DFT results

When the aqueous conversion of [NbO(HPO4)(OH)2(H2O)]⁻ (distorted octahedral, singlet, ligand bound by 2 phosphoryl O, protonated at phosphoryl O) to [NbO(HPO4)(OH)2]⁻ (square pyramidal, singlet, ligand bound by 2 phosphoryl O, protonated at phosphoryl O) (balanced by liquid water; ligand, in any protonation state: phosphate) is calculated with PBE0-D3(BJ)/SMD//B3LYP-D4 with no outer waters (remark: not checked against measurements), the change in standard Gibbs free energy at 25 °C is -0.9 kJ/mol.
We ran PBE0-D3(BJ)/SMD//B3LYP-D4 with no outer waters on the aqueous conversion of [Ce(C2H4O2)(OH)(H2O)7]³⁺ (capped square antiprismatic, singlet, ligand bound by 1 carboxyl O, protonated at carboxyl O) to [Ce(C2H3O2)(H2O)8]³⁺ (capped square antiprismatic, singlet, ligand bound by 1 carboxyl O) (balanced by liquid water; ligand, in any protonation state: acetate) (remark: not checked against measurements) and found that its change in standard Gibbs free energy at 25 °C is -3.1 kJ/mol.
We ran ωB97M-V/SMD//B3LYP-D4 with no outer waters on the aqueous conversion of [Cu(C2H3O3)(H2O)4]⁺ (octahedral, doublet, ligand bound by 1 alcohol OH and 1 carboxyl O, protonated at coordinated alcohol O) to [Cu(C2H3O3)(H2O)3]⁺ (square pyramidal, doublet, ligand bound by 1 alcohol OH and 1 carboxyl O, protonated at coordinated alcohol O) (balanced by liquid water; ligand, in any protonation state: glycolate) (remark: not checked against measurements) and found that its change in standard Gibbs free energy at 25 °C is 0.1 kJ/mol.
We ran PBE0-D3(BJ)/SMD//B3LYP-D4 with no outer waters on the aqueous conversion of C4H3O4⁻ (singlet, protonated at carboxyl O) to C4H3O4⁻ (singlet, closed by a hydrogen bond from an acidic OH to another of its oxygens, protonated at carboxyl O) (ligand, in any protonation state: maleate) (remark: not checked against measurements) and found that its change in standard Gibbs free energy at 25 °C is -29.3 kJ/mol.
When the aqueous conversion of [Zn(C4H2O4)(H2O)5] (octahedral, singlet, ligand bound by 1 carboxyl O) to [Zn(C4H2O4)(H2O)4] (trigonal bipyramidal, singlet, ligand bound by 1 carboxyl O) (balanced by liquid water; ligand, in any protonation state: maleate) is calculated with r²SCAN-D4/SMD//B3LYP-D4 with no outer waters (remark: not checked against measurements), the change in standard Gibbs free energy at 25 °C is 13.7 kJ/mol.
When the aqueous conversion of [Ge(C2H4NO2)(OH)3(H2O)] (distorted octahedral, singlet, ligand bound by 1 amine N and 1 carboxyl O) to [Ge(C2H4NO2)(OH)3] (trigonal bipyramidal, singlet, ligand bound by 1 amine N and 1 carboxyl O) (balanced by liquid water; ligand, in any protonation state: glycinate) is calculated with PBE0-D3(BJ)/SMD//B3LYP-D4 with no outer waters (remark: not checked against measurements), the change in standard Gibbs free energy at 25 °C is -17.4 kJ/mol.
When the aqueous conversion of [NbO(NO3)(OH)2(H2O)2] (distorted octahedral, singlet, ligand bound by 1 O) to [NbO(NO3)(OH)2(H2O)] (octahedral, singlet, ligand bound by 2 O) (balanced by liquid water; ligand, in any protonation state: nitrate) is calculated with LC-ωPBE-D3(BJ)/SMD//B3LYP-D4 with no outer waters (remark: not checked against measurements), the change in standard Gibbs free energy at 25 °C is -1.5 kJ/mol.
We ran ωB97M-V/SMD//B3LYP-D4 with 12 explicit outer waters and a learned potential's vibrations on the aqueous conversion of [Hg(NO3)(H2O)5]⁺ (octahedral, singlet, ligand bound by 1 O) to [Hg(NO3)(H2O)4]⁺ (trigonal bipyramidal, singlet, ligand bound by 1 O) (balanced by liquid water; ligand, in any protonation state: nitrate) (remark: not checked against measurements; unsure by about 10 kJ/mol) and found that its change in standard Gibbs free energy at 25 °C is 10.0 kJ/mol.
When the aqueous conversion of [Mn(NH3)2(OH)(H2O)2]⁺ (trigonal bipyramidal, sextet) to [Mn(NH3)2(OH)(H2O)]⁺ (tetrahedral, sextet) (balanced with H2O(l)) is calculated with PBE0-D3(BJ)/SMD//B3LYP-D4 with no outer waters (remark: not checked against measurements), the change in standard Gibbs free energy at 25 °C is -7.0 kJ/mol.
When the aqueous conversion of [Cu(NO2)(H2O)5]⁺ (octahedral, doublet, ligand bound by 1 N) to [Cu(NO2)(H2O)3]⁺ (square planar, doublet, ligand bound by 1 N) (balanced by liquid water; ligand, in any protonation state: nitrite) is calculated with LC-ωPBE-D3(BJ)/SMD//B3LYP-D4 with no outer waters (remark: not checked against measurements), the change in standard Gibbs free energy at 25 °C is 6.2 kJ/mol.
When the aqueous conversion of [SbF(OH)2(H2O)] (seesaw, singlet) to [SbF(OH)2] (trigonal pyramidal, singlet) (balanced with H2O(l)) is calculated with LC-ωPBE-D3(BJ)/SMD//B3LYP-D4 with no outer waters (remark: not checked against measurements), the change in standard Gibbs free energy at 25 °C is -9.9 kJ/mol.
We ran PBE0-D3(BJ)/SMD//B3LYP-D4 with no outer waters on the aqueous conversion of [Ti(NO2)(OH)3(H2O)] (distorted octahedral, singlet, ligand bound by 2 O) to [Ti(NO2)(OH)3(H2O)2] (octahedral, singlet, ligand bound by 1 O) (balanced by liquid water; ligand, in any protonation state: nitrite) (remark: not checked against measurements) and found that its change in standard Gibbs free energy at 25 °C is 10.8 kJ/mol.
When the aqueous conversion of [Ti(C6H5O7)(OH)3]²⁻ (distorted octahedral, singlet, ligand bound by 1 alcohol O and 2 carboxyl O, protonated at carboxyl O) to [Ti(C6H4O7)(OH)2(H2O)]²⁻ (octahedral, singlet, ligand bound by 1 alcohol O and 2 carboxyl O) (balanced by liquid water; ligand, in any protonation state: citrate) is calculated with r²SCAN-D4/SMD//B3LYP-D4 with no outer waters (remark: not checked against measurements), the change in standard Gibbs free energy at 25 °C is 20.0 kJ/mol.
We ran r²SCAN-D4/SMD//B3LYP-D4 with no outer waters on the aqueous conversion of [Zn(C3H4N2)2(H2O)4]²⁺ (octahedral, singlet, ligand bound by 2 ring N, protonated at ring N ×2) to [Zn(C3H4N2)2(H2O)3]²⁺ (trigonal bipyramidal, singlet, ligand bound by 2 ring N, protonated at ring N ×2) (balanced by liquid water; ligand, in any protonation state: imidazole) (remark: not checked against measurements) and found that its change in standard Gibbs free energy at 25 °C is -3.1 kJ/mol.
When the aqueous conversion of [Cu(C3H4N2)(OH)(H2O)3]⁺ (square pyramidal, doublet, ligand bound by 1 ring N, protonated at ring N) to [Cu(C3H4N2)(OH)(H2O)4]⁺ (octahedral, doublet, ligand bound by 1 ring N, protonated at ring N) (balanced by liquid water; ligand, in any protonation state: imidazole) is calculated with ωB97M-V/SMD//B3LYP-D4 with 12 explicit outer waters and a learned potential's vibrations (remark: not checked against measurements; unsure by about 10 kJ/mol), the change in standard Gibbs free energy at 25 °C is 5.0 kJ/mol.
When the aqueous conversion of [Ta(C6H4O2)2(OH)(H2O)2] (pentagonal bipyramidal, singlet, ligand bound by 4 phenolic O) to [Ta(C6H4O2)(C6H5O2)(OH)2(H2O)2] (pentagonal bipyramidal, singlet, ligand bound by 3 phenolic O, protonated at phenolic O) (balanced by liquid water; ligand, in any protonation state: catecholate) is calculated with ωB97M-V/SMD//B3LYP-D4 with no outer waters (remark: not checked against measurements), the change in standard Gibbs free energy at 25 °C is 14.6 kJ/mol.
When the aqueous conversion of [LaCl2(H2O)7]⁺ (capped square antiprismatic, singlet) to [LaCl2(H2O)6]⁺ (dodecahedral, singlet) (balanced with H2O(l)) is calculated with ωB97M-V/SMD//B3LYP-D4 with no outer waters (remark: not checked against measurements), the change in standard Gibbs free energy at 25 °C is -0.7 kJ/mol.
We ran ωB97M-V/SMD//B3LYP-D4 with 12 explicit outer waters and a learned potential's vibrations on the aqueous conversion of [Co(C6H6O7)(H2O)3] (octahedral, quartet, ligand bound by 1 alcohol OH and 2 carboxyl O, protonated at carboxyl O and coordinated alcohol O) to [Co(C6H6O7)(H2O)5] (octahedral, quartet, ligand bound by 1 carboxyl O, protonated at alcohol O and carboxyl O) (balanced by liquid water; ligand, in any protonation state: citrate) (remark: not checked against measurements; unsure by about 10 kJ/mol) and found that its change in standard Gibbs free energy at 25 °C is 25.0 kJ/mol.
We ran r²SCAN-D4/SMD//B3LYP-D4 with no outer waters on the aqueous conversion of [Pb(C6H5O7)(H2O)2]⁻ (roughly square pyramidal, singlet, ligand bound by 1 alcohol OH and 2 carboxyl O, protonated at coordinated alcohol O) to [Pb(C6H5O7)]⁻ (trigonal pyramidal, singlet, ligand bound by 1 alcohol OH and 2 carboxyl O, protonated at coordinated alcohol O) (balanced by liquid water; ligand, in any protonation state: citrate) (remark: not checked against measurements) and found that its change in standard Gibbs free energy at 25 °C is -1.8 kJ/mol.
When the aqueous conversion of [Ti(C2H7O7P2)(OH)(H2O)3]²⁺ (octahedral, singlet, ligand bound by 2 phosphoryl O, protonated at alcohol O and phosphoryl O ×3) to [Ti(C2H7O7P2)(OH)(H2O)4]²⁺ (pentagonal bipyramidal, singlet, ligand bound by 2 phosphoryl O, protonated at alcohol O and phosphoryl O ×3) (balanced by liquid water; ligand, in any protonation state: 1-hydroxyethane-1,1-diphosphonate) is calculated with ωB97M-V/SMD//B3LYP-D4 with 12 explicit outer waters and a learned potential's vibrations (remark: not checked against measurements; unsure by about 10 kJ/mol), the change in standard Gibbs free energy at 25 °C is 53.0 kJ/mol.
We ran ωB97M-V/SMD//B3LYP-D4 with no outer waters on the aqueous conversion of [Zn(C6H4NO2)(H2O)4]⁺ (octahedral, singlet, ligand bound by 1 carboxyl O and 1 ring N) to [Zn(C6H4NO2)(H2O)3]⁺ (trigonal bipyramidal, singlet, ligand bound by 1 carboxyl O and 1 ring N) (balanced by liquid water; ligand, in any protonation state: picolinate) (remark: not checked against measurements) and found that its change in standard Gibbs free energy at 25 °C is 4.1 kJ/mol.
When the aqueous conversion of [Zr(O2)(OH)2(H2O)2] (roughly trigonal prismatic, singlet, ligand bound by 2 O) to [Zr(HO2)(OH)3(H2O)] (octahedral, singlet, ligand bound by 1 O and 1 OH, protonated at coordinated O) (balanced by liquid water; ligand, in any protonation state: peroxide) is calculated with PBE0-D3(BJ)/SMD//B3LYP-D4 with no outer waters (remark: not checked against measurements), the change in standard Gibbs free energy at 25 °C is 10.7 kJ/mol.
We ran r²SCAN-D4/SMD//B3LYP-D4 with no outer waters on the aqueous conversion of [NiCl4(H2O)2]²⁻ (octahedral, triplet) to [NiCl4(H2O)]²⁻ (square pyramidal, triplet) (balanced with H2O(l)) (remark: not checked against measurements; a species may have a lower form) and found that its change in standard Gibbs free energy at 25 °C is -2.3 kJ/mol.
We ran ωB97M-V/SMD//B3LYP-D4 with 12 explicit outer waters and a learned potential's vibrations on the aqueous conversion of [MoO2(H3SiO4)2(OH)]⁻ (trigonal bipyramidal, singlet, ligand bound by 2 O, protonated at O ×6) to [MoO2(H2SiO4)(H3SiO4)(H2O)]⁻ (octahedral, singlet, ligand bound by 3 O, protonated at O ×5) (balanced by liquid water; ligand, in any protonation state: silicate) (remark: not checked against measurements; unsure by about 10 kJ/mol) and found that its change in standard Gibbs free energy at 25 °C is 13.0 kJ/mol.
When the aqueous conversion of [Sn(HPO4)(H2O)3] (distorted seesaw, singlet, ligand bound by 1 phosphoryl O, protonated at phosphoryl O) to [Sn(H2PO4)(OH)(H2O)2] (seesaw, singlet, ligand bound by 1 phosphoryl O, protonated at phosphoryl O ×2) (balanced by liquid water; ligand, in any protonation state: phosphate) is calculated with ωB97M-V/SMD//B3LYP-D4 with no outer waters (remark: not checked against measurements), the change in standard Gibbs free energy at 25 °C is -2.5 kJ/mol.
We ran r²SCAN-D4/SMD//B3LYP-D4 with no outer waters on the aqueous conversion of [Zn(C3H10N2)(H2O)4]²⁺ (octahedral, singlet, ligand bound by 2 amine N) to [Zn(C3H10N2)(H2O)3]²⁺ (trigonal bipyramidal, singlet, ligand bound by 2 amine N) (balanced by liquid water; ligand, in any protonation state: 1,3-diaminopropane) (remark: not checked against measurements) and found that its change in standard Gibbs free energy at 25 °C is 3.5 kJ/mol.
We ran LC-ωPBE-D3(BJ)/SMD//B3LYP-D4 with no outer waters on the aqueous conversion of [WO(C3H4O3)(OH)2(H2O)] (distorted octahedral, singlet, ligand bound by 1 alcohol O and 1 carboxyl O) to [WO(C3H4O3)(OH)2] (square pyramidal, singlet, ligand bound by 1 alcohol O and 1 carboxyl O) (balanced by liquid water; ligand, in any protonation state: L-lactate) (remark: not checked against measurements) and found that its change in standard Gibbs free energy at 25 °C is 11.1 kJ/mol.
We ran r²SCAN-D4/SMD//B3LYP-D4 with no outer waters on the aqueous conversion of [VO(H3SiO4)(OH)(H2O)3]⁺ (distorted octahedral, singlet, ligand bound by 1 O, protonated at O ×3) to [VO(H3SiO4)(OH)(H2O)2]⁺ (square pyramidal, singlet, ligand bound by 1 O, protonated at O ×3) (balanced by liquid water; ligand, in any protonation state: silicate) (remark: not checked against measurements) and found that its change in standard Gibbs free energy at 25 °C is 14.2 kJ/mol.
When the aqueous conversion of [InF5(H2O)]²⁻ (octahedral, singlet) to [InF5]²⁻ (trigonal bipyramidal, singlet) (balanced by liquid water) is calculated with PBE0-D3(BJ)/SMD//B3LYP-D4 with no outer waters (remark: not checked against measurements), the change in standard Gibbs free energy at 25 °C is -1.3 kJ/mol.
We ran PBE0-D3(BJ)/SMD//B3LYP-D4 with no outer waters on the aqueous conversion of [SnF(H2O)3]⁺ (distorted seesaw, singlet) to [SnF(H2O)2]⁺ (trigonal pyramidal, singlet) (balanced with H2O(l)) (remark: not checked against measurements) and found that its change in standard Gibbs free energy at 25 °C is 2.0 kJ/mol.
We ran LC-ωPBE-D3(BJ)/SMD//B3LYP-D4 with no outer waters on the aqueous conversion of [FeF2(H2O)4]⁺ (octahedral, sextet) to [FeF2(H2O)3]⁺ (trigonal bipyramidal, sextet) (balanced by liquid water) (remark: not checked against measurements) and found that its change in standard Gibbs free energy at 25 °C is 21.4 kJ/mol.
We ran ωB97M-V/SMD//B3LYP-D4 with no outer waters on the aqueous conversion of [TiO(C4H6O6)(H2O)4]²⁺ (distorted octahedral, singlet, ligand bound by 1 carboxyl O, protonated at alcohol O ×2 and carboxyl O ×2) to [TiO(C4H6O6)(H2O)3]²⁺ (octahedral, singlet, ligand bound by 1 alcohol OH and 1 carboxyl O, protonated at alcohol O, carboxyl O ×2 and coordinated alcohol O) (balanced by liquid water; ligand, in any protonation state: L-tartrate) (remark: not checked against measurements) and found that its change in standard Gibbs free energy at 25 °C is -2.7 kJ/mol.